compound, system, theory, remark, log10 of the uptake rate on W(110) over that on Si3N4 (150 °C), log10 of the uptake rate on W(110) over that on Si3N4 (250 °C), log10 of the uptake rate on W(110) over that on Si3N4 (350 °C)
W(110) (bare) against a-Si₃N₄ terminated by NH₂ at 4.3 per nm² and NH at 4.3 per nm², "initial uptake of triethylaluminium after the inhibitor aniline (100 Pa; a layer with a one-molecule gap in each cell wherever it stays), precursor partial pressure 10 Pa", transition-state theory on r2SCAN+rVV10 (no better than guessing on published processes), "this method missed its lab check on sticking probabilities; first steps on ideal surfaces, not a film's selectivity; one patch of a glass that a learned potential made; the slab has a lower form; this approach missed its lab check on selectivity; uptake on W(110) may be too high", 0.0, 0.1, 0.6